First-principles data

Calculations on the (011) surface of SbAsO4 (space group P21/m, #11) (Sb-terminated, with O and 2 O beneath, from the bulk band edges) with r²SCAN+rVV10 yield an ionisation energy of 5.63 eV.
With DFT (r2SCAN), we obtain for the (211) surface of LaPd2O4 (space group I41/a, #88) (O-terminated, with O and LaO beneath) a workfunction of 4.77 eV.